compound; space group; case; functional; remark; result
lutetium vanadium cobalt oxide LuV4Co3O12; C2/m; -; r2SCAN; -; largest single-site spin moment (m_max) 2.590 μB
Ta2SiTe2; -; two-dimensional structure; PBE+rVV10L; -; WF 4.48 eV
lead bismuth selenide Pb2Bi2Se5; P-3m1; +2% biaxial strain in the (0001) plane; GFN1-xTB (tight binding); -; atomic volume 26.2 Å³/atom
B2 CoAl; Pm-3m; -; PET-OMat-S (machine-learned potential); -; atomic volume 11.6 Å³/atom
BiSb3Se4Te2; Pm; -3% biaxial strain in the (001) plane; PBE+D3(BJ); -; atomic volume 27.6 Å³/atom
SrC2N2Se2; C2/c; on the lattice of SrC2N2S2; PBEsol; -; computed lowest direct bandgap 3.193 eV
hexagonal GeSb4Te7; P-3m1; +2.4% biaxial strain in the (0001) plane; HSE03; -; computed lowest direct bandgap 0.285 eV
magnesium cobalt oxide MgCoO2; Pmn2_1; -; rigid-ion Morse (force field); not the ground state; "Hill-averaged shear modulus GH 31.43 GPa; VRH Young's modulus 86.55 GPa"
Ni-Al compound Ni2Al5; I4/mmm; -; PBEsol; -; computed band gap Eg 0.00 eV
scandium yttrium nitride Sc5YN6; C2/m; -; PET-MAD-S 1.6+D3(BJ) (machine-learned potential); -; "Hill-averaged shear modulus GH 160.6 GPa; VRH Young's modulus 375.7 GPa"
WTiCSi; R3m; -; MACE-MPA-0 (machine-learned potential); -; "elastic stiffness c44 62.23 GPa; Hill-averaged Poisson ratio 0.320; polycrystalline longitudinal sound velocity 5.738 km s⁻¹; polycrystalline shear wave velocity 2.954 km s⁻¹; Debye temperature from elastic constants 420.2 K"
InF3; P-3m1; -; PBEsol; -; "frequency of the lowest Γ-point optical mode (negative values denote imaginary frequencies) 140.7 cm⁻¹; ε∞ (isotropic average) 2.692"